Computed values

r²SCAN run on Cs3Rb4Au5O2 [Immm] finished: Cs 5p PDOS per atom integrated over occupied states = 5.9, cesium 5p band centre (filled states only, valence band top at zero) = -8.92 eV, Rb 4p PDOS per atom integrated over occupied states = 6.0, rubidium 4p band centre (filled states only, valence band top at zero) = -11.76 eV, Au 5d PDOS per atom integrated over occupied states = 9.8, gold 5d band centre (filled states only, valence band top at zero) = -2.93 eV
r²SCAN run on In2Ti6P [P-62m] finished: P 3p PDOS per atom integrated over occupied states = 3.8, P 3p-band center vs. EF (occupied states) = -4.45 eV
r²SCAN run on Zn3PdNi2Zr3 [P-62m] finished: Zr 4d PDOS per atom integrated over occupied states = 3.3, Zr 4d-band center vs. EF (occupied states) = -2.19 eV, Ni 3d PDOS per atom integrated over occupied states = 8.8, Ni 3d-band center vs. EF (occupied states) = -2.31 eV, Pd 4d PDOS per atom integrated over occupied states = 9.4, Pd 4d-band center vs. EF (occupied states) = -3.61 eV
r2SCAN+rVV10 run on C24H40O6 [P-1] finished: C 2p PDOS per atom integrated over occupied states = 2.9, carbon 2p band centre (filled states only, valence band top at zero) = -4.33 eV, H 1s PDOS per atom integrated over occupied states = 0.7, hydrogen 1s band centre (filled states only, valence band top at zero) = -4.73 eV, O 2p PDOS per atom integrated over occupied states = 4.6, oxygen 2p band centre (filled states only, valence band top at zero) = -3.84 eV
r²SCAN run on Tl2Mg(SeO3)2 [R-3m] finished: O 2p PDOS per atom integrated over occupied states = 4.9, oxygen 2p band centre (filled states only, valence band top at zero) = -3.01 eV
r2SCAN+rVV10 run on TlGaOS [Pca21] finished: Ga 4p PDOS per atom integrated over occupied states = 0.9, gallium 4p band centre (filled states only, valence band top at zero) = -4.78 eV, O 2p PDOS per atom integrated over occupied states = 4.9, oxygen 2p band centre (filled states only, valence band top at zero) = -4.81 eV, S 3p PDOS per atom integrated over occupied states = 4.6, sulfur 3p band centre (filled states only, valence band top at zero) = -2.17 eV
r2SCAN+rVV10 run on (C4H4N2)(C2I2F4) [P-1] finished: I 5p PDOS per atom integrated over occupied states = 4.9, iodine 5p band centre (filled states only, valence band top at zero) = -0.93 eV, F 2p PDOS per atom integrated over occupied states = 5.2, fluorine 2p band centre (filled states only, valence band top at zero) = -6.03 eV
r²SCAN run on Al3PtHf3Ge2 [P-62m] finished: Hf 5d PDOS per atom integrated over occupied states = 3.2, Hf 5d-band center vs. EF (occupied states) = -2.76 eV, Pt 5d PDOS per atom integrated over occupied states = 8.9, Pt 5d-band center vs. EF (occupied states) = -5.07 eV, Al 3p PDOS per atom integrated over occupied states = 2.2, Al 3p-band center vs. EF (occupied states) = -4.43 eV
r²SCAN run on GaCuRhMg [F-43m] finished: Ga 4p PDOS per atom integrated over occupied states = 2.8, Ga 4p-band center vs. EF (occupied states) = -3.73 eV
r²SCAN run on La2Au3Al5 [Ibam] finished: La 5d PDOS per atom integrated over occupied states = 2.3, La 5d-band center vs. EF (occupied states) = -2.18 eV, La 4f PDOS per atom integrated over occupied states = 0.1, La 4f-band center vs. EF (occupied states) = -1.83 eV, Au 5d PDOS per atom integrated over occupied states = 9.5, Au 5d-band center vs. EF (occupied states) = -5.49 eV
r2SCAN+rVV10 run on C13H8Cu2N2O5 [C2/c] finished: N 2p PDOS per atom integrated over occupied states = 3.3, nitrogen 2p band centre (filled states only, valence band top at zero) = -5.19 eV, H 1s PDOS per atom integrated over occupied states = 0.7, hydrogen 1s band centre (filled states only, valence band top at zero) = -6.63 eV, Cu 3d PDOS per atom integrated over occupied states = 9.6, copper 3d band centre (filled states only, valence band top at zero) = -1.46 eV
r²SCAN run on InIr2Y2 [C2/c] finished: In 5p PDOS per atom integrated over occupied states = 2.3, In 5p-band center vs. EF (occupied states) = -2.94 eV
r²SCAN run on TaLiF6 [Fm-3m] finished: Ta 5d PDOS per atom integrated over occupied states = 2.0, tantalum 5d band centre (filled states only, valence band top at zero) = -2.82 eV, F 2p PDOS per atom integrated over occupied states = 5.5, fluorine 2p band centre (filled states only, valence band top at zero) = -1.40 eV
r²SCAN run on In4Mg4Ca3 [Immm] finished: In 5s PDOS per atom integrated over occupied states = 1.6, In 5s-band center vs. EF (occupied states) = -5.47 eV, In 5p PDOS per atom integrated over occupied states = 3.4, In 5p-band center vs. EF (occupied states) = -1.58 eV
r²SCAN run on TaSrBaN3 [C2/c] finished: Ba 5p PDOS per atom integrated over occupied states = 5.9, barium 5p band centre (filled states only, valence band top at zero) = -13.12 eV, Ta 5d PDOS per atom integrated over occupied states = 2.8, tantalum 5d band centre (filled states only, valence band top at zero) = -3.26 eV, N 2p PDOS per atom integrated over occupied states = 4.4, nitrogen 2p band centre (filled states only, valence band top at zero) = -2.22 eV
r²SCAN run on Pd7CuAs2 [I4/mmm] finished: Pd 4d PDOS per atom integrated over occupied states = 9.2, Pd 4d-band center vs. EF (occupied states) = -3.07 eV, Cu 3d PDOS per atom integrated over occupied states = 9.8, Cu 3d-band center vs. EF (occupied states) = -1.92 eV, As 4s PDOS per atom integrated over occupied states = 1.6, As 4s-band center vs. EF (occupied states) = -12.29 eV
r2SCAN+U run on Sr3Cr2HfO9 [C2] finished: Cr 3d PDOS per atom integrated over occupied states = 3.9, chromium 3d band centre (filled states only, valence band top at zero) = -3.28 eV, Hf 5d PDOS per atom integrated over occupied states = 1.9, hafnium 5d band centre (filled states only, valence band top at zero) = -3.72 eV, O 2p PDOS per atom integrated over occupied states = 5.1, oxygen 2p band centre (filled states only, valence band top at zero) = -2.76 eV
r²SCAN run on Al2PtPdTi2 [P-6m2] finished: Al 3p PDOS per atom integrated over occupied states = 2.5, Al 3p-band center vs. EF (occupied states) = -3.34 eV
r²SCAN run on CdKCsF4 [I4mm] finished: F 2p PDOS per atom integrated over occupied states = 5.8, fluorine 2p band centre (filled states only, valence band top at zero) = -1.56 eV
r²SCAN run on AlCo2ScC [Cmcm] finished: Sc 3d PDOS per atom integrated over occupied states = 1.8, Sc 3d-band center vs. EF (occupied states) = -2.49 eV, Co 3d PDOS per atom integrated over occupied states = 7.9, Co 3d-band center vs. EF (occupied states) = -2.05 eV, Al 3p PDOS per atom integrated over occupied states = 2.4, Al 3p-band center vs. EF (occupied states) = -3.00 eV
r²SCAN run on Be3YAs3 [R-3] finished: Y 4d PDOS per atom integrated over occupied states = 1.9, As 4s PDOS per atom integrated over occupied states = 1.3, arsenic 4s band centre (filled states only, valence band top at zero) = -11.37 eV, As 4p PDOS per atom integrated over occupied states = 3.7, arsenic 4p band centre (filled states only, valence band top at zero) = -3.28 eV
r²SCAN run on Sn4IrRhMg2 [Amm2] finished: Rh 4d PDOS per atom integrated over occupied states = 8.6, Rh 4d-band center vs. EF (occupied states) = -2.77 eV, Ir 5d PDOS per atom integrated over occupied states = 8.3, Ir 5d-band center vs. EF (occupied states) = -2.92 eV, Sn 5s PDOS per atom integrated over occupied states = 1.4, Sn 5s-band center vs. EF (occupied states) = -7.89 eV
r2SCAN+U run on RhNiSr2O6 [P2_1/c] finished: Ni 3d PDOS per atom integrated over occupied states = 8.1, nickel 3d band centre (filled states only, valence band top at zero) = -2.85 eV, Rh 4d PDOS per atom integrated over occupied states = 6.5, rhodium 4d band centre (filled states only, valence band top at zero) = -4.77 eV, O 2p PDOS per atom integrated over occupied states = 5.0, oxygen 2p band centre (filled states only, valence band top at zero) = -2.24 eV
r²SCAN run on Ta6EuO16 [Amm2] finished: O 2p PDOS per atom integrated over occupied states = 4.9, O 2p-band center vs. EF (occupied states) = -5.74 eV
r2SCAN+U+rVV10 run on MoTlCsCl6 [P312] finished: Cs 5p PDOS per atom integrated over occupied states = 6.0, cesium 5p band centre (filled states only, valence band top at zero) = -7.05 eV, Tl 6s PDOS per atom integrated over occupied states = 1.9, thallium 6s band centre (filled states only, valence band top at zero) = -3.32 eV, Tl 6p PDOS per atom integrated over occupied states = 0.7, Mo 4d PDOS per atom integrated over occupied states = 4.4
r²SCAN run on AlZnPdTi [F-43m] finished: Al 3p PDOS per atom integrated over occupied states = 2.9, Al 3p-band center vs. EF (occupied states) = -3.81 eV
r²SCAN run on In3PdSc8 [P6_3mc] finished: Sc 3d PDOS per atom integrated over occupied states = 1.8, Sc 3d-band center vs. EF (occupied states) = -1.48 eV, Pd 4d PDOS per atom integrated over occupied states = 9.2, Pd 4d-band center vs. EF (occupied states) = -3.87 eV, In 5s PDOS per atom integrated over occupied states = 1.3, In 5s-band center vs. EF (occupied states) = -6.05 eV
r2SCAN+rVV10 run on C11H12N2O2 [P-1] finished: C 2p PDOS per atom integrated over occupied states = 2.8, carbon 2p band centre (filled states only, valence band top at zero) = -4.56 eV, H 1s PDOS per atom integrated over occupied states = 0.7, hydrogen 1s band centre (filled states only, valence band top at zero) = -5.05 eV, O 2p PDOS per atom integrated over occupied states = 4.4, oxygen 2p band centre (filled states only, valence band top at zero) = -4.33 eV
r²SCAN run on Bi2Zr4AsP [P-3m1] finished: As 4s PDOS per atom integrated over occupied states = 1.5, As 4s-band center vs. EF (occupied states) = -11.91 eV, As 4p PDOS per atom integrated over occupied states = 3.7, As 4p-band center vs. EF (occupied states) = -4.04 eV, P 3p PDOS per atom integrated over occupied states = 3.7, P 3p-band center vs. EF (occupied states) = -4.05 eV
r2SCAN+rVV10 run on SrCaNiGa [R3m] finished: Ni 3d PDOS per atom integrated over occupied states = 9.0, Ni 3d-band center vs. EF (occupied states) = -1.70 eV, Ga 4s PDOS per atom integrated over occupied states = 1.6, Ga 4s-band center vs. EF (occupied states) = -6.41 eV, Ga 4p PDOS per atom integrated over occupied states = 2.9, Ga 4p-band center vs. EF (occupied states) = -2.14 eV
r2SCAN+U run on Rb2Pu3OsO12 [P-1] finished: Rb 4p PDOS per atom integrated over occupied states = 6.0, rubidium 4p band centre (filled states only, valence band top at zero) = -9.86 eV, Pu 6d PDOS per atom integrated over occupied states = 1.4, plutonium 6d band centre (filled states only, valence band top at zero) = -4.38 eV, Pu 5f PDOS per atom integrated over occupied states = 4.9, plutonium 5f band centre (filled states only, valence band top at zero) = -1.97 eV
r²SCAN run on Ca2LaZn2 [P4/mbm] finished: La 5d PDOS per atom integrated over occupied states = 3.2, La 5d-band center vs. EF (occupied states) = -1.22 eV, La 4f PDOS per atom integrated over occupied states = 0.1, La 4f-band center vs. EF (occupied states) = -0.77 eV, Zn 3d PDOS per atom integrated over occupied states = 10, Zn 3d-band center vs. EF (occupied states) = -7.36 eV